Computed values

rock salt GaN with Li on 4.17% of the cation sites and Ta on 4.17% of the cation sites, stress-free, one quasi-random Ga44Li2Ta2N48 cell / DFT-r2SCAN (remark: the same calculation in r2SCAN+rVV10 missed its lab check) / relative energy (wurtzite phase = 0): 791.5 meV per formula unit
layered hexagonal AlN co-doped with 16.7 cat% In and 16.7 cat% Y, held flat, 0 GPa, Al32In8Y8N48 quasirandom supercell, single configuration / DFT-r2SCAN (remark: not checked against measurements) / relative energy (wurtzite phase = 0): 267.7 meV per formula unit
rock salt Al0.67Sc0.33N with Mg on 4.17% of the cation sites and Ti on 4.17% of the cation sites, stress-free, one quasi-random Al28Sc16Ti2Mg2N48 cell / DFT (LDA) (remark: the same calculation in r2SCAN+rVV10 missed its lab check) / relative energy (wurtzite phase = 0): -33.3 meV per formula unit
layered hexagonal (held flat) Al0.75Sc0.25N with Be on 8.33% of the cation sites and O on 8.33% of the anion sites, stress-free, one quasi-random Al32Sc12Be4N44O4 cell / DFT (LDA) (remark: not checked against measurements) / relative energy (wurtzite phase = 0): 74.3 meV per formula unit
rock salt AlN with In on 8.33% of the cation sites and Gd on 8.33% of the cation sites, stress-free, one quasi-random Al40In4Gd4N48 cell / DFT-r2SCAN (remark: the same calculation in r2SCAN+rVV10 missed its lab check) / relative energy (wurtzite phase = 0): 483.7 meV per formula unit
sphalerite-structure GaN:(Li,Si) with 4.17 at.% Li and 8.33 at.% Si relative to all cations, 0 GPa, Ga42Si4Li2N48 quasirandom supercell, single configuration / DFT-PBEsol (remark: not checked against measurements) / relative energy (wurtzite phase = 0): 38.1 meV per formula unit
sphalerite-structure GaN:(Be,Si) with 12.5 at.% Be and 12.5 at.% Si relative to all cations, 0 GPa, Ga36Be6Si6N48 quasirandom supercell, single configuration / DFT-PBEsol (remark: not checked against measurements) / relative energy (wurtzite phase = 0): -18.2 meV per formula unit
rock-salt ZnO with 2.08% Hf substitution and 2.08% compensating cation vacancies (both per cation site), 0 GPa, Zn46HfO48 quasirandom supercell, single configuration / DFT (LDA) (remark: the same calculation in r2SCAN+rVV10 missed its lab check) / relative energy (wurtzite phase = 0): 171.6 meV per formula unit